Calculated properties

ωB97M-V//ωB97X-D3(BJ) predicts that the gas-phase dissociative electron attachment e⁻ + butyrolactone → C4H5O2 (SMILES O=C1[CH]CCO1) + H⁻ (parent molecule: γ-butyrolactone) (remark: not checked against measurements) has a thermochemical threshold energy at 0 K of 3.25 eV.
r2SCAN-D4//ωB97X-D3(BJ) predicts that the gas-phase dissociative ionization e⁻ + AlH2(OSiMe3) → AlH2 + OSiMe3⁺ (rearranged) + 2 e⁻ (remark: not checked against measurements) has a thermochemical threshold energy at 0 K of 11.65 eV.
ωB97M-V//ωB97X-D3(BJ) predicts that the gas-phase dissociative ionization e⁻ + Ru(cod)(CO)2 → Ru(cod)(CO) + CO⁺ + 2 e⁻ (cod: 1,5-cyclooctadiene) (remark: not checked against measurements) has a thermochemical threshold energy at 0 K of 15.90 eV.
B2GP-PLYP-D3(BJ)//ωB97X-D3(BJ) predicts that the gas-phase ion-pair formation e⁻ + SiCl2(SMe) → SiCl2⁺ + SMe⁻ + e⁻ (remark: not checked against measurements) has a thermochemical threshold energy at 0 K of 9.73 eV.
ωB97M-V//ωB97X-D3(BJ) predicts that the Cl-loss channel forming HfF3⁻ in DEA to gaseous HfF3Cl (remark: not checked against measurements) has a thermochemical threshold energy at 0 K of 4.09 eV.
r2SCAN-D4//ωB97X-D3(BJ) gives ion-pair production in the gas phase (e + RhH(CO) → CO⁺ + RhH⁻ + e) (remark: not checked against measurements) a thermochemical threshold energy at 0 K of 15.31 eV.
B2GP-PLYP-D3(BJ)//ωB97X-D3(BJ) gives the gas-phase ion-pair formation e⁻ + SbHCl → SbCl⁺ + H⁻ + e⁻ (remark: not checked against measurements) a thermochemical threshold energy at 0 K of 10.26 eV.
CCSD(T)//ωB97X-D3(BJ) predicts that fragmentation of a free LaS molecule into atomic lanthanum and the S⁻ anion upon electron capture (remark: not checked against measurements; includes a large, rough spin-orbit shift; spin-contaminated; an atom's spin-orbit lowering may be too small) has a thermochemical threshold energy at 0 K of 3.68 eV.
ωB97M-V//ωB97X-D3(BJ) predicts that the gas-phase dissociative ionization e⁻ + RuH(PF3)3 → RuH(PF3)2⁺ + PF3 + 2 e⁻ (remark: not checked against measurements) has a thermochemical threshold energy at 0 K of 8.72 eV.
ωB97M-V//ωB97X-D3(BJ) gives the gas-phase dissociative electron attachment e⁻ + MoO2(acac) → MoO2⁻ + acac (acac: acetylacetonato) (remark: not checked against measurements) a thermochemical threshold energy at 0 K of 3.13 eV.
PBE0-D3(BJ)//ωB97X-D3(BJ) gives the gas-phase dissociative electron attachment e⁻ + SiH3(NiPr2) → SiH3⁻ + NiPr2 (remark: not checked against measurements) a thermochemical threshold energy at 0 K of 2.23 eV.
B2GP-PLYP-D3(BJ)//ωB97X-D3(BJ) gives the gas-phase dissociative ionization e⁻ + Mg(SMe)2 → Mg(SMe) + SMe⁺ + 2 e⁻ (remark: not checked against measurements) a thermochemical threshold energy at 0 K of 12.26 eV.
PBE0-D3(BJ)//ωB97X-D3(BJ) gives the gas-phase dissociative ionization e⁻ + Rh(hfac)(C2H4)2 → Rh(C2H4)2⁺ + hfac + 2 e⁻ (hfac: hexafluoroacetylacetonato) (remark: not checked against measurements; a ground state's spin is unsure) a thermochemical threshold energy at 0 K of 10.89 eV.
PBE0-D3(BJ)//ωB97X-D3(BJ) gives the gas-phase dissociative ionization e⁻ + AlMeBr2 → AlBr2 + CH3⁺ + 2 e⁻ (remark: not checked against measurements) a thermochemical threshold energy at 0 K of 13.35 eV.
CCSD(T)//ωB97X-D3(BJ) gives the gas-phase dissociative ionization e⁻ + IrMeCl3 → IrMeCl2⁺ + Cl + 2 e⁻ (remark: not checked against measurements; a ground state's spin is unsure) a thermochemical threshold energy at 0 K of 11.67 eV.
CCSD(T)//ωB97X-D3(BJ) gives the gas-phase dissociative ionization e⁻ + Be(OH) → Be⁺ + OH + 2 e⁻ (remark: not checked against measurements) a thermochemical threshold energy at 0 K of 13.79 eV.
B2GP-PLYP-D3(BJ)//ωB97X-D3(BJ) gives the gas-phase dissociative ionization e⁻ + AlMe(vinyl) → AlMe + C2H3⁺ + 2 e⁻ (remark: not checked against measurements) a thermochemical threshold energy at 0 K of 10.86 eV.
ωB97M-V//ωB97X-D3(BJ) predicts that the gas-phase dissociative ionization e⁻ + ReF → Re⁺ + F + 2 e⁻ (remark: not checked against measurements; unsure, as CCSD(T) disagrees; includes a large, rough spin-orbit shift; a ground state's spin is unsure) has a thermochemical threshold energy at 0 K of 12.45 eV.
B2GP-PLYP-D3(BJ)//ωB97X-D3(BJ) predicts that the gas-phase dissociative electron attachment e⁻ + RuCl2(CO)4 → RuCl(CO)4 + Cl⁻ (remark: not checked against measurements) has a thermochemical threshold energy at 0 K of -0.45 eV.
ωB97M-V//ωB97X-D3(BJ) gives the gas-phase dissociative electron attachment e⁻ + HfEt(NMe2)3 → Hf(NMe2)3 + C2H5⁻ (remark: not checked against measurements) a thermochemical threshold energy at 0 K of 3.54 eV.
B2GP-PLYP-D3(BJ)//ωB97X-D3(BJ) gives the OH⁺ + RhCl + 2e⁻ fragmentation channel of gas-phase RhCl(OH) under electron impact (remark: not checked against measurements) a thermochemical threshold energy at 0 K of 15.87 eV.
ωB97M-V//ωB97X-D3(BJ) gives CF3⁻ formation via Si atom loss upon electron attachment to gas-phase Si(CF3) (remark: not checked against measurements) a thermochemical threshold energy at 0 K of 1.10 eV.
B2GP-PLYP-D3(BJ)//ωB97X-D3(BJ) predicts that the gas-phase ion-pair formation e⁻ + SiCpH2 → SiH2⁺ + Cp⁻ + e⁻ (remark: not checked against measurements) has a thermochemical threshold energy at 0 K of 9.19 eV.
PBE0-D3(BJ)//ωB97X-D3(BJ) gives the gas-phase dissociative ionization e⁻ + GaCl2(dmp) → GaCl2⁺ + dmp + 2 e⁻ (dmp: 3-dimethylaminopropyl) (remark: not checked against measurements) a thermochemical threshold energy at 0 K of 12.20 eV.
PBE0-D3(BJ)//ωB97X-D3(BJ) predicts that the formation of the YH2⁺/H⁻ ion pair in electron collisions with free YH3 molecules (remark: not checked against measurements) has a thermochemical threshold energy at 0 K of 8.53 eV.
B2GP-PLYP-D3(BJ)//ωB97X-D3(BJ) gives the gas-phase ion-pair formation e⁻ + MoMeCl3 → MoCl3⁻ + CH3⁺ + e⁻ (remark: not checked against measurements) a thermochemical threshold energy at 0 K of 9.70 eV.
B2GP-PLYP-D3(BJ)//ωB97X-D3(BJ) gives the gas-phase dissociative ionization e⁻ + AlMe2(tBu) → AlMe2⁺ + tBu + 2 e⁻ (remark: not checked against measurements) a thermochemical threshold energy at 0 K of 9.01 eV.
r2SCAN-D4//ωB97X-D3(BJ) predicts that dissociative ionization of gas-phase TaCl4Br by electron impact to give TaCl3Br⁺ + Cl + 2e⁻ (remark: not checked against measurements) has a thermochemical threshold energy at 0 K of 10.70 eV.
B2GP-PLYP-D3(BJ)//ωB97X-D3(BJ) gives dissociative ionization of gas-phase SbOF3 by electron impact to give SbF3⁺ + O + 2e⁻ (remark: not checked against measurements) a thermochemical threshold energy at 0 K of 13.87 eV.
PBE0-D3(BJ)//ωB97X-D3(BJ) predicts that the gas-phase dissociative electron attachment e⁻ + IrCp(CO)(NH3) → IrCp(CO)⁻ + NH3 (remark: not checked against measurements) has a thermochemical threshold energy at 0 K of -0.03 eV.
CCSD(T)//ωB97X-D3(BJ) predicts that the gas-phase ion-pair formation e⁻ + SiH2I2 → SiH2I⁺ + I⁻ + e⁻ (remark: not checked against measurements) has a thermochemical threshold energy at 0 K of 7.68 eV.
r2SCAN-D4//ωB97X-D3(BJ) gives the gas-phase ion-pair formation e⁻ + AsH2(NCO) → AsH2⁺ + NCO⁻ + e⁻ (remark: not checked against measurements) a thermochemical threshold energy at 0 K of 9.36 eV.